DFT results

According to HLE17, rhombohedral La-Au-Cu compound LaAuCu₂ (space group R3m) has a calculated VBM–CBM gap of 0.00 eV.
According to r²SCAN, tetragonal Sr₂CoAsO₆ (space group I4/m) (remark: not the ground state) has a mean atomic volume of 11.5 Å³/atom.
At the MACE-MPA-0+D3(BJ) (machine-learned potential) level, monoclinic magnesium mercury sulfide (MgHgS₂) (space group C2/c) shows a wavenumber of the lowest-lying optical phonon at the Brillouin zone centre (negative if imaginary) of 22.78 cm-1.
At the PBEsol+DMFT level, rhombohedral Hf-Mn-Al compound Hf₃Mn₄Al (space group R3̄m) shows a long-time d-shell moment in the paramagnet (maximum over sites) of 2.257 Bohr magnetons and a maximum equal-time d-shell moment of 2.810 Bohr magnetons.
At the GGA-PBEsol level, RbCuCaS2 (space group Cmme) (remark: without LO-TO splitting) shows a highest Γ-point phonon frequency of 413 cm-1.
According to GGA-PBEsol, tetragonal Fe-Sn compound Fe₅Sn (space group P4/mmm) has a mean atomic volume of 12.3 Å³/atom.
According to HSE, rhombohedral Al₅P₄Sb (space group R3m) has a length of lattice vector a of 3.960 Å, a lattice parameter c of 48.71 Å, a crystallographic density Dx of 2.865 g/cm3, a mean NN distance of 2.391 Å, a shortest P–X distance (X in the first shell) of 2.363 Å and a longest P–neighbour distance in the first coordination sphere of 2.406 Å.
At the HSE level, hexagonal Y-Ru-Hg compound YRu₂Hg₃ (space group P6/mmm) (remark: doubtful) shows a mean atomic volume of 20.9 Å³/atom.
At the r²SCAN level, In2AlGaS4 (space group P1) (remark: doubtful) shows a hole conductivity effective mass (directional harmonic mean) of 0.636 m0.
According to r²SCAN, La4Au3Pb (space group Pmm2) (on the lattice of La4Au3Ge) has an electronic DOS in a window of about ±0.2 eV centered on the Fermi energy of 0.879 states/eV per atom, a G_VRH of 15.59 GPa, a Hill-averaged Young's modulus of 43.89 GPa, a Hill-averaged Poisson ratio of 0.408, a longitudinal acoustic velocity (polycrystalline average) of 3.151 km/s and a polycrystalline transverse sound velocity of 1.243 km/s.
According to GGA-PBEsol, tetragonal Zr-Ni-Ga compound Zr₄NiGa (space group P4/mcc) (P = 3 GPa) has a calculated VBM–CBM gap of 0.00 eV.
According to MGGAC, cubic Mo-Cr-Al compound MoCr₄Al (space group F4̄3m) has an electronic DOS in a window of about ±0.2 eV centered on the Fermi energy of 0.536 states/eV per atom.
According to GGA-PBEsol, monoclinic Ta-Nb-Mo-W compound TaNb₂Mo₂W₆ (space group Cm) has an electronic DOS in a window of about ±0.4 eV centered on the Fermi energy of 0.448 states/eV per atom.
According to EAM (force field), monoclinic Fe-Pt-Ni compound Fe₂Pt₃Ni₂ (space group Cm) (-1% (010) biaxial strain) has a mean atomic volume of 12.2 Å³/atom.
According to HSE, trigonal Nb-W-Al compound NbWAl₁₀ (space group P312) has an elastic tensor component C33 of 272.6 GPa, an elastic tensor component C44 of 103.9 GPa, a Hill-averaged Poisson ratio of 0.192, a longitudinal acoustic velocity (polycrystalline average) of 7.273 km/s, a polycrystalline transverse sound velocity of 4.490 km/s and an elastic Debye temperature θD of 590.1 K.
At the SevenNet-0 (machine-learned potential) level, monoclinic Li₃TaNb₂Co₃Al₃ (space group Cc) shows a mean atomic volume of 13.6 Å³/atom.
According to r²SCAN, In2Al2PSb3 (space group P-4m2) has a length of lattice vector a of 4.384 Å, a lattice parameter c of 12.43 Å, a crystallographic density Dx of 4.727 g/cm3 and a mean NN distance of 2.646 Å.
According to PET-OMat-S (machine-learned potential), tetragonal cesium potassium calcium phosphide (CsKCa₂P₂) (space group P4mm) has a G_VRH of 7.80 GPa, a Hill-averaged Young's modulus of 20.97 GPa, an elastic tensor component C11 of 45.01 GPa, an elastic tensor component C12 of 6.90 GPa, an elastic tensor component C13 of 15.58 GPa and an elastic tensor component C33 of 35.46 GPa.
According to PET-MAD-S 1.6 (machine-learned potential), orthorhombic zirconium gold antimonide (ZrAuSb) (space group Pnma) has a formation energy of -0.47 eV per atom.
According to r²SCAN, orthorhombic Sc₂Mn₄SiGeC₂ (space group Amm2) (shear strain of +4.5% between the [100] and [001] directions) has a mean NN distance of 2.050 Å, a shortest C–X distance (X in the first shell) of 1.789 Å and a longest C–neighbour distance in the first coordination sphere of 1.810 Å.
According to GGA-PBEsol, rhombohedral chromium bismuth telluride (CrBiTe₂) (space group R3̄m) has an elastic tensor component C33 of 157.0 GPa, an elastic tensor component C44 of 3.06 GPa, an ω_max(Γ) of the simulation cell of 250.6 cm-1, a maximum atom-resolved spin moment of 2.835 Bohr magnetons and a Hill-averaged Poisson ratio of 0.403.
According to PET-OMat-S (machine-learned potential), Ni5In2Pb (space group I4/mmm) has an elastic tensor component C44 of 66.63 GPa and a Hill-averaged Poisson ratio of 0.386.
According to r²SCAN, trigonal strontium palladium oxide (SrPd₂O₆) (space group P3̄1m) has a bulk modulus B of 98 GPa.
At the HSE level, orthorhombic Sr-Pd-Au compound Sr₄PdAu₃ (space group Pmm2) shows a calculated VBM–CBM gap of 0.00 eV.